Calculated properties

At the r2SCAN level, TaPCl (Cm) (-2% biaxial strain in the (001) plane) shows a density of states within about 0.2 eV of the Fermi level of 0.328 states/eV per atom. At the r²SCAN+D3(BJ) level, Hf2TiTe6 (C2/m) (+2% biaxial strain in the (100) plane, other dimensions held) shows a density of states within about 0.2 eV of the Fermi level of 0.255 states/eV per atom, an energy relative to the unstrained cell of 4.345 meV/atom and a mean in-plane stress, positive in tension of 1.163 GPa. According to r2SCAN, Ta5Mn (Cmmm) (-4.5% biaxial strain in the (001) plane) has a density of states within about 0.2 eV of the Fermi level of 0.935 states/eV per atom, an energy relative to the unstrained cell of 70.08 meV/atom and a mean in-plane stress, positive in tension of -15.54 GPa. According to r2SCAN, HfZr2CoNi2Al3 (Amm2) has a density of states within about 0.2 eV of the Fermi level of 0.623 states/eV per atom. At the AM05 level, CoNi5 (P4/mmm) (+1% biaxial strain in the (001) plane) shows a density of states within about 0.2 eV of the Fermi level of 1.435 states/eV per atom, a spin polarisation near the Fermi level of -76.42 % and a largest spin moment on one atom of 1.633 μB. At the PBEsol level, Co2ZrSi2 (I4/mmm) shows a density of states within about 0.2 eV of the Fermi level of 0.519 states/eV per atom. At the revTPSS level, Sr2RhCdN (P4/mmm) (+1% uniaxial strain along [001]) shows a density of states within about 0.2 eV of the Fermi level of 0.407 states/eV per atom. At the rMS-RPBEl level, TiTaCo (Fmmm) (+1.5% biaxial strain in the (010) plane) shows a density of states within about 0.2 eV of the Fermi level of 1.111 states/eV per atom.